DFT results

Compound	Case	Method	Remark	d_min(Ir–Ir) [Å]	Ir-Ir bond length (max) [Å]	Iridium–carbon bond distance to the adsorbate [Å]
clean Ir(111)	surface Ir atom (bonded to 9 Ir, and to C of the adsorbate; 0.1 Å above the adsorbate-free surface's top heavy atom) beside the adsorbed product of the step InMe3 → InMe2* + Me*, areal coverage of 0.98 per square nanometer	r2SCAN+rVV10	the product may have lower forms	2.71	2.78	2.11